DFT results

* Sc4Al3N7 (C2/m), Cd substituting for Al (site 1 of 2), 1 in 9: DFT-PBEsol ΔE_sub 5.10 eV
* Ba2SnBiO6 (Fm-3m), As substituting for Sn, 1 in 4: r2SCAN-L (remark: doubtful: it includes the strain energy of another functional's geometry) ΔE_sub 1.27 eV
* ordered Mg0.375Zn0.625O (R3m, No. 160), antimony replacing magnesium (Sb(Mg)) (site 3 of 3), 1 in 9: PET-OMat-S+D3(BJ) (machine-learned potential) ΔE_sub 5.18 eV
* D03 Cu3Al, magnesium replacing copper (Mg(Cu)) (next to 4 Al and 4 Cu), 1 in 24: r2SCAN+rVV10 ΔE_sub 0.76 eV